- amorphous InGaZnO4 of low density (4.75 g/cm³), In atom (bonded to 5 O at 2.07 to 2.22 Å), defect-free, quenched sample 3: r²SCAN with semicore states (remark: such values missed their lab check, which had only other elements; a learned potential made the glass) quadrupole coupling C_Q of ¹¹⁵In -228 MHz
- In2O3 in the amorphous state, In atom (bonded to 6 O; to 5 O without the defect; 2.49 Å from the defect) at interstitial H (charge -1; as a hydroxyl; nearest metals In at 2.2 Å, In at 2.4 Å, In at 2.5 Å, In at 3.0 Å and In at 3.4 Å): HSE06 on r²SCAN geometries (remark: such values missed their lab check, which had only other elements; a learned potential made the glass; it may ionize in a larger cell; metals trap two of the electrons, and in HSE06 such forms are almost never as stable as charge +1) quadrupole coupling C_Q of ¹¹⁵In 262 MHz
- non-crystalline In–Ga–Zn oxide with [In]:[Ga]:[Zn] = 4:2:3, In atom (bonded to 5 O and 1 H; to 5 O without the defect; 1.92 Å from the defect) at an O vacancy holding one H (charge +1; as H on metal; the missing O was bonded to 3 In and 1 Zn; nearest metals In at 1.9 Å, Zn at 2.0 Å, In at 2.5 Å, In at 3.1 Å and Zn at 3.5 Å): HSE06 on r²SCAN geometries (remark: such values missed their lab check, which had only other elements; a learned potential made the glass; the sign means little, as η is near 1) quadrupole coupling C_Q of ¹¹⁵In -266 MHz